| Compound | Symmetry | System | Functional | Remark | Result |
|---|---|---|---|---|---|
| double perovskite Ba2MgWO6 | Fm-3m | - | DFT (LDA) | doubtful | harmonic mean of the directional hole effective masses 1.556 mₑ |
| pyrite-type SiN₂ | - | +0.5% axial strain in the [110] direction | MACE-MPA-0+D3(BJ) (machine-learned potential) | - | V/N 7.3 Å3/atom |
| Pb₄GeTe₅ | I4/mmm | - | GFN1-xTB (tight binding) | - | C44 13.39 GPa; Poisson's ratio (Hill) 0.294; longitudinal acoustic velocity (polycrystalline average) 4.127 km s⁻¹; aggregate shear-wave velocity VS 2.228 km s⁻¹; Debye temperature from elastic constants 242.7 K |
| ScAgSn | P6₃mc | - | DFT (r2SCAN) | - | calculated VBM–CBM gap 0.00 eV |
| Ta4NiCo | I422 | +0.5% uniaxial strain along [001] | revTPSS | - | DOS within ~0.2 eV of EF 0.945 states/eV per atom |
| HfZrS₂Se₂ | Cm | - | optB88-vdW | - | V/N 23.9 Å3/atom |
| MnSn | P213 | - | DFT (LDA) | - | net spin moment 1.60 μB per atom |
| Ni2Ge | P63/mmc | +2% biaxial strain in the (0001) plane | hybrid DFT (HSE06) | - | lowest q = 0 optical phonon frequency ν_opt (minus sign if imaginary) 91.63 cm^-1 |
| SrAl₂TiO₆ | R3̄ | - | TPSS | - | calculated lowest direct band-gap energy E_dir 3.494 eV |
| NaAcPH | P4/nmm | - | DFT (r2SCAN) | - | V/N 20.9 Å3/atom |
| SnGe₅Se₅Te | P3m1 | 1 GPa | hybrid DFT (HSE06) | - | lowest q = 0 optical phonon frequency ν_opt (minus sign if imaginary) 34.98 cm^-1 |
| SnGeSi | C2/m | -1.6% biaxial strain in the (100) plane | BEEF-vdW | - | V/N 26.0 Å3/atom |